UCo5 (space group R-3m, rhombohedral) by DFT-r2SCAN => net magnetization 0.8 μ_B/atom
Sc3B (space group R-3m, rhombohedral) by DFT-r2SCAN (remark: the magnetic order is undecided) => net magnetization 0.3 μ_B/atom
CoGaSe3 (space group P1) by r2SCAN+rVV10 (remark: the magnetic order is undecided) => net magnetization 0.1 μ_B/atom
Ca2GaSnN3 (space group Cmc21, orthorhombic) by DFT-r2SCAN => net magnetization 0.0 μ_B/atom
Hf2GeO2 (space group P-1) by DFT-r2SCAN => net magnetization 0.0 μ_B/atom
CoTa2S6 (space group C2/m, monoclinic) by r2SCAN+rVV10 => net magnetization 0.0 μ_B/atom
VCu2Bi (space group Pmm2, orthorhombic) by r2SCAN+rVV10 => net magnetization 0.0 μ_B/atom
BaZnSnSe4 (space group I222, orthorhombic) by DFT-r2SCAN => net magnetization 0.0 μ_B/atom